DFT results

UNaK2Br6 (space group P21/c, No. 14) / r²SCAN+U shifted to the HSE06 gap / refractive index at long wavelengths 1.75 / electronic permittivity 3.06 / refractive index at 589 nm 1.80 / birefringence at long wavelengths 0.005 / birefringence at 589 nm 0.005 / Abbe number 19